First-principles data

1. gas-phase reaction Si(CH3)3(N(CH3)2) + HBr = SiBr(CH3)2(N(CH3)2) + CH4: ωB97M-V//ωB97X-D3(BJ) (remark: this method missed its lab check on activation energies) activation enthalpy ΔH‡ at 298 K for the singlet pathway from isolated reactants 107.4 kJ mol⁻¹